First-principles data

## Mo6GaGe in Pm-3, No. 200
r2SCAN meta-GGA results
calculated density: 9.882 g/cm^3
average nearest-neighbor distance: 2.541 Å
length of lattice vector a: 4.941 Å
average nearest-neighbor distance around Ge (CN = 12): 2.762 Å
average nearest-neighbor distance around Ga (CN = 12): 2.763 Å